Calculations on LuPd3Au in Cm with HISS (remark: doubtful: it includes the strain energy of another functional's geometry) yield an energy of mixing from LuPd4 and LuAu4 in the I4/m structure of -18.39 meV/atom.